Simulation summary

Q: What does r2SCAN give for an In atom (bonded to 6 O; 3.19 Å from the defect) at interstitial H (charge -1; as H on metal; nearest metals Ga at 1.6 Å, Zn at 1.8 Å, Zn at 2.5 Å, Ga at 2.6 Å and Zn at 2.7 Å) in amorphous InGaZnO4 (cooled at 3 K/ps) (remark: such values missed their lab check, which had only other elements; a learned potential made the glass; usually not the lowest form at this charge)?
A: The quadrupole coupling C_Q of ¹¹⁵In is 299 MHz and the field-gradient asymmetry η is 0.62.